Calculated properties

## BaRuN3 (space group Cmcm), 99Ru Mössbauer spectrum
r2SCAN meta-GGA results
isomer shift at Ru nuclei with respect to a metallic Ru absorber: -0.15 mm/s
ruthenium nuclear quadrupole coupling e²Qq: 0.20 mm/s
electric field gradient (EFG) Vzz at ruthenium nuclei: 2.59 ×10²¹ V/m²
ηQ(Ru): 0.70

## Rh4 Ru1 Ti5 (space group P4/mmm), 99Ru Mössbauer spectroscopy
r2SCAN meta-GGA results
isomer shift at Ru nuclei with respect to a metallic Ru absorber: 0.00 mm/s
ruthenium nuclear quadrupole coupling e²Qq: -0.10 mm/s
electric field gradient (EFG) Vzz at ruthenium nuclei: -1.29 ×10²¹ V/m²
ηQ(Ru): 0.00

## Mn2 Ru1 Sn1 (space group I-4m2), 99Ru Mössbauer spectroscopy
r2SCAN meta-GGA results
isomer shift at Ru nuclei with respect to a metallic Ru absorber: -0.48 mm/s
ruthenium nuclear quadrupole coupling e²Qq: -0.02 mm/s

## In1 Ru1 Sc1 (space group Cmcm), 99Ru Mössbauer spectroscopy
r2SCAN meta-GGA results
isomer shift at Ru nuclei with respect to a metallic Ru absorber: -0.50 mm/s
ruthenium nuclear quadrupole coupling e²Qq: 0.19 mm/s
electric field gradient (EFG) Vzz at ruthenium nuclei: 2.39 ×10²¹ V/m²
ηQ(Ru): 0.22

## RbRuF6 (space group R-3m), 99Ru Mössbauer spectrum
r2SCAN meta-GGA results
isomer shift at Ru nuclei with respect to a metallic Ru absorber: 0.08 mm/s
ruthenium nuclear quadrupole coupling e²Qq: -0.05 mm/s
electric field gradient (EFG) Vzz at ruthenium nuclei: -0.62 ×10²¹ V/m²
ηQ(Ru): 0.00

## Cu2 Mg8 Ru1 (space group Immm), 99Ru Mössbauer spectroscopy
r2SCAN meta-GGA results
isomer shift at Ru nuclei with respect to a metallic Ru absorber: -0.45 mm/s
ruthenium nuclear quadrupole coupling e²Qq: -0.37 mm/s
electric field gradient (EFG) Vzz at ruthenium nuclei: -4.82 ×10²¹ V/m²
ηQ(Ru): 0.54

## Co3 Ru1 Ta2 (space group P6_3/mmc), 99Ru Mössbauer spectroscopy
r2SCAN meta-GGA results
isomer shift at Ru nuclei with respect to a metallic Ru absorber: 0.24 mm/s
ruthenium nuclear quadrupole coupling e²Qq: -0.07 mm/s
electric field gradient (EFG) Vzz at ruthenium nuclei: -0.89 ×10²¹ V/m²
ηQ(Ru): 0.75

## Ge1 Ru1 Y1 (space group Pnma), 99Ru Mössbauer spectroscopy
r2SCAN meta-GGA results
isomer shift at Ru nuclei with respect to a metallic Ru absorber: -0.37 mm/s
ruthenium nuclear quadrupole coupling e²Qq: 0.46 mm/s
electric field gradient (EFG) Vzz at ruthenium nuclei: 5.91 ×10²¹ V/m²
ηQ(Ru): 0.20

## Ga1 O12 Ru2 Sr6 (space group C2/m), 99Ru Mössbauer spectroscopy
r2SCAN meta-GGA results
isomer shift at Ru nuclei with respect to a metallic Ru absorber: -0.11 mm/s
ruthenium nuclear quadrupole coupling e²Qq: 0.24 mm/s
electric field gradient (EFG) Vzz at ruthenium nuclei: 3.06 ×10²¹ V/m²
ηQ(Ru): 0.66

## Ge4 Ni3 Ru1 Y2 (space group P-4m2), 99Ru Mössbauer spectroscopy
r2SCAN meta-GGA results
isomer shift at Ru nuclei with respect to a metallic Ru absorber: -0.37 mm/s
ruthenium nuclear quadrupole coupling e²Qq: -0.16 mm/s
electric field gradient (EFG) Vzz at ruthenium nuclei: -2.06 ×10²¹ V/m²
ηQ(Ru): 0.00

## Y2Ru3Rh (space group R-3m), 99Ru Mössbauer spectrum
r2SCAN meta-GGA results
isomer shift at Ru nuclei with respect to a metallic Ru absorber: 0.17 mm/s
ruthenium nuclear quadrupole coupling e²Qq: 0.27 mm/s
electric field gradient (EFG) Vzz at ruthenium nuclei: 3.49 ×10²¹ V/m²
ηQ(Ru): 0.59

## Hf6Co5Ru (space group Immm), 99Ru Mössbauer spectrum
r2SCAN meta-GGA results
isomer shift at Ru nuclei with respect to a metallic Ru absorber: 0.17 mm/s
ruthenium nuclear quadrupole coupling e²Qq: -0.07 mm/s
electric field gradient (EFG) Vzz at ruthenium nuclei: -0.91 ×10²¹ V/m²
ηQ(Ru): 0.64

## Ru2 Sc8 Sn1 (space group Imm2), 99Ru Mössbauer spectroscopy
r2SCAN meta-GGA results
isomer shift at Ru nuclei with respect to a metallic Ru absorber: 0.13 mm/s
ruthenium nuclear quadrupole coupling e²Qq: 0.54 mm/s
electric field gradient (EFG) Vzz at ruthenium nuclei: 6.97 ×10²¹ V/m²
ηQ(Ru): 0.82

## O6 Pu1 Ru1 Sr2 (space group P2_1/c), 99Ru Mössbauer spectroscopy
r2SCAN meta-GGA results
isomer shift at Ru nuclei with respect to a metallic Ru absorber: -0.29 mm/s
ruthenium nuclear quadrupole coupling e²Qq: 0.95 mm/s
electric field gradient (EFG) Vzz at ruthenium nuclei: 12.3 ×10²¹ V/m²
ηQ(Ru): 0.26

## Ir3 Ru1 Sc4 (space group I4/mmm), 99Ru Mössbauer spectroscopy
r2SCAN meta-GGA results
isomer shift at Ru nuclei with respect to a metallic Ru absorber: -0.20 mm/s
ruthenium nuclear quadrupole coupling e²Qq: 0.05 mm/s
electric field gradient (EFG) Vzz at ruthenium nuclei: 0.68 ×10²¹ V/m²
ηQ(Ru): 0.00

## TiMnRu2 (space group P4/mmm), 99Ru Mössbauer spectrum
r2SCAN meta-GGA results
isomer shift at Ru nuclei with respect to a metallic Ru absorber: -0.08 mm/s
ruthenium nuclear quadrupole coupling e²Qq: 0.10 mm/s
electric field gradient (EFG) Vzz at ruthenium nuclei: 1.32 ×10²¹ V/m²
ηQ(Ru): 0.90